## TiS2, sheet, fixed TiSe2 cell
DFT (PBEsol) results
remark: without LO-TO splitting
highest Γ-point phonon frequency: 358 1/cm

## MgAl2SnO6 (P-3m1, No. 164)
HSE06 hybrid DFT results
calculated E_g (direct): 1.269 eV

## AlB5P6 (P-62m, No. 189)
PBE0@PBE results
calculated band-gap energy: 1.44 eV

## CrTaO4 (Cmmm, No. 65), -3% biaxial strain parallel to (001), zero out-of-plane strain
DFT (PBEsol) results
net magnetic moment μ: 0.50 Bohr magnetons per atom

## antifluorite Li2Te, under 1 GPa
r2SCAN meta-GGA results
unit cell dimension a: 6.423 Å
mass per unit volume: 3.547 g/cm³
avg. NN distance r_NN: 2.781 Å
minimum first-shell coordination distance d_min of Li: 2.781 Å
maximum first-shell bond length around lithium: 2.781 Å
change in cell volume: -3.503 %
measured: Li2Te (antifluorite, Fm-3m) at ambient pressure: a = 6.517 Å; Li2Te (fluorite, Fm-3m) at ambient pressure: density = 3.39 g/cm³ (X-ray)

## BaCaPd4Bi4 (I4/mmm, No. 139)
vdW-DF-C09 results
electronic density of states near the Fermi level (within about 0.2 eV): 0.519 states/eV per atom

## TaNbC2 (R-3m)
DFT-LDA results
unit cell dimension a: 3.119 Å
c-axis length: 15.30 Å
mass per unit volume: 11.52 g/cm³
avg. NN distance r_NN: 2.202 Å
minimum first-shell coordination distance d_min of C: 2.197 Å
maximum first-shell bond length around carbon: 2.215 Å

## CdS (F-43m, No. 216), fixed CdSe cell
HSE06 hybrid DFT results
calculated band-gap energy: 1.38 eV
measured: unstrained CdS (phase not stated): band gap = 2.4 eV (bulk macrocrystals)

## GaAl3O6 (R3, No. 146), -0.75% equibiaxial strain in (11-20)
DFT (PBEsol) results
E_strain: 1.627 meV per atom
avg. in-plane stress (+ = tension): -3.622 GPa

## Bi2RuFeO6 (R3, No. 146), +2% equibiaxial strain in (0001)
vdW-DF-cx results
electronic density of states near the Fermi level (within about 0.2 eV): 0.602 states/eV per atom
DOS spin polarization near E_F: 27.36 %
largest atomic spin magnetic moment: 3.566 μB

## AgCu2In (F-43m, No. 216)
DFT (PBEsol) results
mass per unit volume: 9.592 g/cm³
avg. NN distance r_NN: 2.699 Å
unit cell dimension a: 6.234 Å
mean In-site bond distance (CN = 8): 2.699 Å

## HfVO4 (I-4m2, No. 119)
r2SCAN meta-GGA results
remark: doubtful: it includes the strain energy of another functional's geometry
E_form: -3.18 eV per atom

## BaNCOCl (P21/m)
DFT (PBE) results
average first-shell bond length around the O site: 1.232 Å

## cotunnite (PbCl2) (Pnma, No. 62), +4.5% biaxial strain parallel to (001), zero out-of-plane strain
PBE0@PBE results
calculated E_g (direct): 5.608 eV
measured: unstrained PbCl2 (orthorhombic, Pnma): band gap = 4.88 eV (298 K)

## Sn2NBr, sheet, ΔL/L_0 = +1.6% along the in-plane direction orthogonal to a shortest lattice vector, other dimensions clamped
DFT (PBE) results
electron affinity: 4.72 eV

## Sc4Mn7Al (P-3m1, No. 164)
r2SCAN meta-GGA results
volume: 14.1 Å3/atom

## La8Ni2V2O17 (C2)
r2SCAN meta-GGA results
largest atomic spin magnetic moment: 1.810 μB

## HfZrTiSiO8 (P2, No. 3), -1% equibiaxial strain in (100)
DFT (PBE) results
calculated E_g (direct): 2.669 eV

## rutile GeO2 (P42/mnm), +6.75% shear strain between [100] and [001]
HSE06@PBE results
calculated band-gap energy: 2.94 eV
measured: unstrained GeO2 (rutile, P42/mnm): band gap = 4.68 eV

## GePtF6 (R-3m)
DFT (PBEsol) results
remark: doubtful
unit cell dimension a: 8.684 Å
mean Ge-site bond distance (CN = 12): 2.840 Å

## Mg2SnSiO6 (R3, No. 146)
DFT (PBEsol) results
E_form: -2.50 eV per atom

## KScGa8 (C2/m, No. 12)
PET-OMat-S (machine-learned potential) results
K_0: 47 GPa

## rock-salt InN (Fm-3m)
DFT (PBE) results
longitudinal sound velocity v_l (polycrystalline): 5.896 km/s
polycrystalline transverse sound velocity: 3.390 km/s
Debye characteristic temperature from elastic data: 477.1 K
measured: InN (P63mc): Debye temperature = 674 K (300 K)

## GeBiSb3Se7 (P3m1, No. 156)
DFT-LDA results
E_form: -0.27 eV per atom